{"formula": "NaCl", "sg": "R3m", "xc": "GGA-PBEsol", "Debye temperature from elastic constants [K]": 128.4, "experiment": "NaCl (phase not stated): Debye temperature = 297 K (15 K, calorimetric, from low-temperature heat capacity at T)"}
{"formula": "La2ZnPtO6", "sg": "C2/m, monoclinic", "xc": "MACE-MPA-0 (machine-learned potential)", "Debye temperature from elastic constants [K]": 281.2}
{"formula": "NaLiTa2S4", "sg": "P-3m1, trigonal", "xc": "r²SCAN", "Debye temperature from elastic constants [K]": 397.0}
{"formula": "RbInAsH", "sg": "P6_3mc, hexagonal", "xc": "r²SCAN", "Debye temperature from elastic constants [K]": 234.3}
{"formula": "Zr2ZnAl", "sg": "P4/mmm, tetragonal", "xc": "SOGGA", "Debye temperature from elastic constants [K]": 351.8}
{"formula": "NbB4", "sg": "Immm, orthorhombic", "xc": "HISS", "Debye temperature from elastic constants [K]": 1047}
{"formula": "CoNi2Sn8", "sg": "P-1", "xc": "GGA-PBEsol", "Debye temperature from elastic constants [K]": 230.6}
{"formula": "Ba2Ag2HfS5", "sg": "C2/m", "xc": "r²SCAN", "Debye temperature from elastic constants [K]": 255.2}
{"formula": "Fe3As", "sg": "Pm-3m, cubic", "xc": "GGA-PBEsol", "Debye temperature from elastic constants [K]": 217.7}
{"formula": "Lu2C", "sg": "R-3m", "case": "on the lattice of Y2C", "xc": "r²SCAN", "Debye temperature from elastic constants [K]": 228.5}
{"formula": "U2PN2", "sg": "P-3m1", "xc": "GGA-PBEsol", "Debye temperature from elastic constants [K]": 383.0}
{"formula": "ScBi2Sb", "sg": "Cmc2_1, orthorhombic", "xc": "r²SCAN", "Debye temperature from elastic constants [K]": 173.3}